First-principles data

[r²SCAN+rVV10] methylated amorphous SiO2 as a model for SiOCH, with 2.8 Si–CH3 nm⁻² and 1.4 OH nm⁻², reaction O-H* + Ru(EtCp)2 → O-Ru(EtCp)* + EtCpH (Ru(EtCp)2 = bis(ethylcyclopentadienyl)ruthenium) at a full inhibitor layer of octylphosphonic acid (bound by OctPO3H2 + OH* → PC8H18O3* + H2O; 0.7 per nm²), A = 1.45 nm² per cell (remark: not checked against measurements; one patch of a glass that a learned potential made; the slab may have a lower form): saddle-point energy relative to the isolated reactants = 1.60 eV, E_a from the adsorbed state = 2.50 eV, transition-state destabilization by the inhibitor (positive if raised), inhibited minus uninhibited surface at their respective best sites = 0.42 eV, final-state energy with products adsorbed, relative to reactants at infinite separation = 0.89 eV, overall reaction energy, separated reactants to separated products = 2.33 eV